| crystal | system | theory | remark | valence band offset (H-MoTe2's edge minus the polar layer's) [eV] | valence band edge of H-MoTe2 relative to the vacuum below the polar layer [eV] | conduction band offset (H-MoTe2's edge minus the polar layer's) [eV] | conduction band edge of H-MoTe2 relative to the vacuum below the polar layer [eV] |
|---|---|---|---|---|---|---|---|
| monolayer H-MoTe2 on a polar monolayer of α-In2Se3-type Ga2Te3 | 2×2 on √3×√3 cells, rotated by 30°, the polar layer strained to fit, the polar layer's dipole towards H-MoTe2, which lies on its fourfold side | rev-vdW-DF2 | not checked against measurements; rough, as the gap is nearly or fully closed | -0.637 | -5.783 | 0.459 | -4.636 |